Calculated properties

[rev-vdW-DF2//r²SCAN+rVV10] α-cristobalite SiO2(101) at a hydroxyl coverage of 4.9 nm⁻² (one OH per silanol Si), reaction O-GaEt(OH)* + H2O → O-Ga(OH)2* + C2H6 (co-reactant's ligand exchange; following O-H* + GaEt3 → O-GaEt2* + C2H6 and then O-GaEt2* + H2O → O-GaEt(OH)* + C2H6; the grafted Ga is bonded to one O and one OH of the surface), computational cell spanning 1.63 nm^2 (remark: not checked against measurements; includes a rearrangement of the surface): E(pre-reaction complex) − E(surface) − E(gas-phase reactant) = -0.92 eV